Formula  Symmetry  System  Theory  net magnetization [μB per atom]
(1 0 0) LaNbMnGe₂ surface  I4̄m2  4.0 Å film  rev-vdW-DF2  0.17
MnFe3PtNi3  Imm2  (010) surface, 9.0 Å film  PBEsol  1.72
Fe3Ni  R-3m  (0001) surface, 4.8 Å film  r2SCAN  2.38
PtCo₅Al₆  Cmmm  -  HISS  0.43